When the appearance of Br⁺ from gaseous SiF2BrI under electron impact (co-products: SiF2I + 2 e⁻) is calculated with ωB97M-V//ωB97X-D3(BJ) (remark: not checked against measurements), the thermochemical threshold energy at 0 K is 15.71 eV.

When the gas-phase ion-pair formation e⁻ + InBr3(NCMe) → InBr2(NCMe)⁺ + Br⁻ + e⁻ (NCMe: acetonitrile) is calculated with PBE0-D3(BJ)//ωB97X-D3(BJ) (remark: not checked against measurements), the thermochemical threshold energy at 0 K is 6.62 eV.

We ran PBE0-D3(BJ)//ωB97X-D3(BJ) on the gas-phase ion-pair formation e⁻ + Mo(MeCp)(CO)2(NO) → Mo(MeCp)(CO)2⁺ + NO⁻ + e⁻ (remark: not checked against measurements; a ground state's spin is unsure) and found that its thermochemical threshold energy at 0 K is 10.06 eV.

When dissociative electron ionisation of isolated Ru(NH2) (products: Ru, NH2⁺, 2 e⁻) is calculated with CCSD(T)//ωB97X-D3(BJ) (remark: not checked against measurements; an atom's spin-orbit lowering may be too small), the thermochemical threshold energy at 0 K is 13.77 eV.

When the gas-phase dissociative ionization e⁻ + Ta(NtBu)(NEt2)2 → Ta(NtBu)(NEt2)⁺ (rearranged) + NEt2 + 2 e⁻ is calculated with ωB97M-V//ωB97X-D3(BJ) (remark: not checked against measurements), the thermochemical threshold energy at 0 K is 9.79 eV.

We ran CCSD(T)//ωB97X-D3(BJ) on the reaction S2F2(g) + e⁻ → SF⁺(g) + SF(g) + 2e⁻ (parent molecule: disulfur difluoride) (remark: not checked against measurements) and found that its thermochemical threshold energy at 0 K is 13.37 eV.

When the reaction SiOF(OH)(g) + e⁻ → SiO(OH)(g) + F⁻(g) is calculated with CCSD(T)//ωB97X-D3(BJ) (remark: not checked against measurements), the thermochemical threshold energy at 0 K is 3.01 eV.

When the dissociative (e,2e) ionization of gas-phase CHF2CH2 to CH2⁺ and neutral CHF2 (parent molecule: 2,2-difluoroethyl radical) is calculated with B2GP-PLYP-D3(BJ)//ωB97X-D3(BJ) (remark: not checked against measurements), the thermochemical threshold energy at 0 K is 14.57 eV.

We ran PBE0-D3(BJ)//ωB97X-D3(BJ) on NiH⁻ formation by electron attachment to gas-phase Ni(O)H with loss of a neutral oxygen atom (remark: not checked against measurements; a ground state's spin is unsure) and found that its thermochemical threshold energy at 0 K is 2.53 eV.

We ran r2SCAN-D4//ωB97X-D3(BJ) on the appearance of Cl⁺ from gaseous ZrClBr under electron impact (co-products: ZrBr + 2 e⁻) (remark: not checked against measurements; a ground state's spin is unsure) and found that its thermochemical threshold energy at 0 K is 18.30 eV.

When OH⁻ formation by electron attachment to gas-phase H2O with loss of a neutral hydrogen atom is calculated with ωB97M-V//ωB97X-D3(BJ) (remark: not checked against measurements), the thermochemical threshold energy at 0 K is 3.29 eV.

We ran r2SCAN-D4//ωB97X-D3(BJ) on the gas-phase dissociative electron attachment e⁻ + ZnEtCl → ZnEt⁻ + Cl (remark: not checked against measurements) and found that its thermochemical threshold energy at 0 K is 3.93 eV.

We ran B2GP-PLYP-D3(BJ)//ωB97X-D3(BJ) on the reaction TiOBr2(g) + e⁻ → TiBr2⁺(g) + O(g) + 2e⁻ (remark: not checked against measurements) and found that its thermochemical threshold energy at 0 K is 14.81 eV.

We ran B2GP-PLYP-D3(BJ)//ωB97X-D3(BJ) on the appearance of Cl⁺ from gaseous IrCl2 under electron impact (co-products: IrCl + 2 e⁻) (remark: not checked against measurements) and found that its thermochemical threshold energy at 0 K is 16.79 eV.

We ran B2GP-PLYP-D3(BJ)//ωB97X-D3(BJ) on the process MoO2H2(g) + e⁻ → MoO2H⁺(g, rearranged) + H(g) + 2e⁻ (remark: not checked against measurements) and found that its thermochemical threshold energy at 0 K is 11.22 eV.

When the gas-phase ion-pair formation e⁻ + MoO2Cl(OMe) → MoO2(OMe)⁺ + Cl⁻ + e⁻ is calculated with PBE0-D3(BJ)//ωB97X-D3(BJ) (remark: not checked against measurements), the thermochemical threshold energy at 0 K is 9.38 eV.

We ran PBE0-D3(BJ)//ωB97X-D3(BJ) on the gas-phase dissociative electron attachment e⁻ + SO2Br → SOBr⁻ + O (remark: not checked against measurements; a ground state's spin is unsure) and found that its thermochemical threshold energy at 0 K is 1.78 eV.

We ran ωB97M-V//ωB97X-D3(BJ) on the gas-phase dissociative electron attachment e⁻ + W(vinyl)F5 → WF5⁻ + C2H3 (remark: not checked against measurements) and found that its thermochemical threshold energy at 0 K is -0.06 eV.

When the gas-phase dissociative ionization e⁻ + ZnEtBr → ZnEt⁺ + Br + 2 e⁻ is calculated with PBE0-D3(BJ)//ωB97X-D3(BJ) (remark: not checked against measurements), the thermochemical threshold energy at 0 K is 11.03 eV.

We ran r2SCAN-D4//ωB97X-D3(BJ) on the gas-phase dissociative ionization e⁻ + Ta(O)H(OiPr)2 → Ta(O)H(OiPr) + OiPr⁺ (rearranged) + 2 e⁻ (remark: not checked against measurements) and found that its thermochemical threshold energy at 0 K is 10.98 eV.

We ran B2GP-PLYP-D3(BJ)//ωB97X-D3(BJ) on the gas-phase dissociative electron attachment e⁻ + S(O)H2 → H2S + O⁻ (remark: not checked against measurements) and found that its thermochemical threshold energy at 0 K is 1.30 eV.

When the gas-phase dissociative electron attachment e⁻ + SiBr(NMe2) → Si(NMe2) + Br⁻ is calculated with r2SCAN-D4//ωB97X-D3(BJ) (remark: not checked against measurements), the thermochemical threshold energy at 0 K is 0.47 eV.

We ran B2GP-PLYP-D3(BJ)//ωB97X-D3(BJ) on the reaction HfCl3I(g) + e⁻ → HfCl2I⁺(g) + Cl(g) + 2e⁻ (remark: not checked against measurements) and found that its thermochemical threshold energy at 0 K is 12.80 eV.

We ran CCSD(T)//ωB97X-D3(BJ) on the gas-phase dissociative electron attachment e⁻ + SiMe2(OSiMe3) → SiMe(OSiMe3) + CH3⁻ (remark: not checked against measurements) and found that its thermochemical threshold energy at 0 K is 2.22 eV.